First-principles data

We ran rev-vdW-DF2 on 4H-SnS2 in P63mc (at 2 GPa) and found that its volume per atom is 21.8 Å^3/atom.
We ran SevenNet-l3i5+D3(BJ) (machine-learned potential) on orthorhombic SiS2 in Ibam (-1.5% uniaxial strain along [010]) and found that its strain energy Es is 0.173 meV atom⁻¹ and its uniaxial stress σ (positive in tension) is -0.157 GPa.